Nb diffusion along the coincidence interface of Ru(0001) with Ti-terminated TiN(111), matched at 16:13 surface cells, rotated by 13.9°, TiN strained by 0.3% and 0.3%; RPBE (remark: the same calculation in r2SCAN missed its lab check; an idealized interface); migration barrier of the pair of substitutional Nb and a vacancy on Ru sites (along [2-1-10]): 2.44 eV; migration barrier of the pair of substitutional Nb and a vacancy on Ru sites (along [01-10]): 2.44 eV